Calculated properties

We ran optB88-vdW//rev-vdW-DF2 on cyclohexa-1,3-diene on the Ru(10-15) surface (1.69 nm² cell, chd: 1,3-cyclohexadiene) (remark: not checked against measurements; a forced packing, past saturation) and found that its average adsorption energy per adsorbate at a coverage of 3.5 nm⁻² (negative if bound) is -1.63 eV.